When Ti-adsorbed NiAl(110) surface in the CsCl structure, 1 Ti atom per cell (surface unit cell of area 93 Å²) is calculated with r²SCAN, the mean Al-Ti bond length between added atoms and the substrate is 2.65 Å and the mean Ni-Ti bond length between added atoms and the substrate is 2.27 Å.